Calculated properties

[DFT (r2SCAN)] InGaZnO₄ quenched into the amorphous state at 3 K ps⁻¹, O atom (bonded to 1 In, 1 Ga and 2 Zn; to 1 In and 3 Zn without the defect; 2.73 Å from the defect) at interstitial H (charge -1; as H on metal; nearest metals Zn at 1.6 Å, Zn at 1.8 Å, Ga at 3.0 Å, Zn at 3.4 Å and Zn at 3.4 Å) (remark: such values missed their lab check; a learned potential made the glass; usually not the lowest form at this charge; includes a lasting rearrangement of the glass; the sign means little, as η is near 1): ¹⁷O QCC (C_Q) = -2.29 MHz, EFG asymmetry parameter η = 0.98